{"compound": "Na2Tl3OsO6", "space_group": "#12", "method": "r2SCAN", "mean atomic volume [Å³/atom]": 15.2}